First-principles data

[HSE06] Sc3In2AlN6 [Pmm2, #25], Zr substitutional on Sc (ZrSc) (site 2 of 3), substitution level 1/12: computed widest gap near the Fermi level = 2.296 eV, computed gap between filled and empty levels = 0.000 eV
[r2SCAN] HgZn3Te4 [P1, #1], Sb substitutional on Te (SbTe) (site 4 of 4), substitution level 1/16: computed widest gap near the Fermi level = 1.020 eV, computed gap between filled and empty levels = 0.000 eV